the gas-phase dissociative electron attachment e⁻ + SeO(OH)2 → Se(OH)2 + O⁻
functional: ωB97M-V//ωB97X-D3(BJ)
remark: not checked against measurements
thermochemical threshold Eth(0 K): 2.56 eV

the gas-phase dissociative electron attachment e⁻ + AlF3(CO) → AlF2(CO) + F⁻
functional: PBE0-D3(BJ)//ωB97X-D3(BJ)
remark: not checked against measurements
thermochemical threshold Eth(0 K): 3.26 eV

gas-phase ion-pair formation e⁻ + GaF3(PMe3) → GaF3⁻ + PMe3⁺ + e⁻
functional: PBE0-D3(BJ)//ωB97X-D3(BJ)
remark: not checked against measurements
thermochemical threshold Eth(0 K): 7.46 eV

dissociative attachment process e + GeBr3 → Br + GeBr2⁻ in the gas phase
functional: B2GP-PLYP-D3(BJ)//ωB97X-D3(BJ)
remark: not checked against measurements
thermochemical threshold Eth(0 K): -0.10 eV

gas-phase dissociative electron attachment e⁻ + InH2(NMe3) → InH2⁻ + NMe3
functional: ωB97M-V//ωB97X-D3(BJ)
remark: not checked against measurements
thermochemical threshold Eth(0 K): -0.59 eV

gas-phase dissociative ionization e⁻ + GaH3(NMe3) → GaH2(NMe3) + H⁺ + 2 e⁻
functional: r2SCAN-D4//ωB97X-D3(BJ)
remark: not checked against measurements
thermochemical threshold Eth(0 K): 17.06 eV

gas-phase OH⁺ formation via e⁻ + HfF2(OH) → HfF2 + OH⁺ + 2e⁻
functional: B2GP-PLYP-D3(BJ)//ωB97X-D3(BJ)
remark: not checked against measurements; the spin-orbit correction may lower a closed shell slightly too much
thermochemical threshold Eth(0 K): 18.50 eV

the gas-phase dissociative electron attachment e⁻ + Ge(OH)(OiPr) → Ge(OiPr)⁻ + OH
functional: ωB97M-V//ωB97X-D3(BJ)
remark: not checked against measurements
thermochemical threshold Eth(0 K): 3.87 eV

the gas-phase dissociative electron attachment e⁻ + AlMe(iPr) → AlMe + iPr⁻
functional: PBE0-D3(BJ)//ωB97X-D3(BJ)
remark: not checked against measurements
thermochemical threshold Eth(0 K): 1.88 eV

gas-phase reaction e + InF2Br → InF2 + Br⁺ + 2e
functional: PBE0-D3(BJ)//ωB97X-D3(BJ)
remark: not checked against measurements
thermochemical threshold Eth(0 K): 14.83 eV

gas-phase dissociative ionization e⁻ + B(NHMe)3 → B(NHMe)2 + NHMe⁺ (rearranged) + 2 e⁻
functional: r2SCAN-D4//ωB97X-D3(BJ)
remark: not checked against measurements
thermochemical threshold Eth(0 K): 10.87 eV

gas-phase dissociative ionization e⁻ + Zn(MeCp) → Zn⁺ + MeCp + 2 e⁻
functional: r2SCAN-D4//ωB97X-D3(BJ)
remark: not checked against measurements
thermochemical threshold Eth(0 K): 10.07 eV